Simulation summary

Task: estimate the ωB97M-V//r2SCAN+rVV10 result for atomic H adsorbed on amorphous SiO2 with 4.1 Si-CH3 per nm² (coverage 0.69 per nm², reacted: CH4 (with CH3 from the surface, unbound)) (remark: not checked against measurements; one small patch, and a learned potential made the glass; other products may be lower).
Answer: E_ads for reactive adsorption from the gas phase (negative if exothermic) -0.64 eV